DFT results

## LiPr2S3H [Immm]
DFT-HSE06 results
largest atomic spin magnetic moment: 1.968 Bohr magnetons

## orthorhombic strontium gold silicide SrAuSi3 [Fmm2]
optPBE-vdW results
mean density of states in a window of roughly ±0.4 eV centred on EF: 0.273 states/eV per atom

## hexagonal hafnium vanadium nitride HfV2N3 [P-6m2]
BEEF-vdW results
E_form: -1.08 eV/atom

## tetragonal strontium bismuth chloride Sr2BiCl2 [I4/mmm]
DFT-HSE06 results
mean density of states in a window of roughly ±0.2 eV centred on EF: 0.186 states/eV per atom
single-crystal elastic constant C11: 33.23 GPa
single-crystal elastic constant C12: 40.12 GPa
single-crystal elastic constant C13: 12.36 GPa
single-crystal elastic constant C33: 58.40 GPa
single-crystal elastic constant C44: 4.14 GPa

## rhombohedral ordered Sn1.5Ge1.5Pb [R3m]
PET-OMAD-S (machine-learned potential) results
single-crystal elastic constant C44: 16.21 GPa
ν_VRH: 0.307
polycrystalline P-wave velocity: 3.209 km s⁻¹
transverse acoustic velocity vT in polycrystalline form: 1.692 km s⁻¹
ΘD (elastic): 178.1 K

## tetragonal cadmium mercury zinc telluride CdHgZn2Te4 [P-42m]
DFT-PBEsol results
conduction-band effective mass: 0.04 m_0

## tetragonal Ba2V2Se2OF2 [I4/mmm], [100] axis strained by +1.5%, remaining dimensions unchanged
DFT-HSE06 results
remark: not the ground state
largest atomic spin magnetic moment: 2.410 Bohr magnetons
strain energy: 1.991 meV/atom
uniaxial stress (tension positive): 2.137 GPa

## tetragonal Ir-Ag-Cu compound IrAgCu2 [P4/mmm]
DFT-r2SCAN results
lowest q = 0 optical phonon frequency ν_opt (minus sign if imaginary): 86.33 cm^-1

## Fe2O3 [R-3c]
vdW-DF2 results
net magnetization: 0.40 μB per atom
observed: saturation moment per atom = 0.002 μB (α (hematite), in a saturating field, along perpendicular to [111], weak ferromagnetic moment of canted antiferromagnet)

## trigonal ZrHfS3Te [P3m1], (0001) in-plane biaxial strain of -0.5%
rVV10 results
remark: without LO-TO splitting
highest Γ-point phonon frequency: 314 cm^-1

## monoclinic Mo2ReS5Te [Cm]
HSE06+D3(BJ) results
mean density of states in a window of roughly ±0.4 eV centred on EF: 0.237 states/eV per atom

## rhombohedral BaYbB2O6 [R-3]
SevenNet-0 (machine-learned potential) results
lowest q = 0 optical phonon frequency ν_opt (minus sign if imaginary): 58.41 cm^-1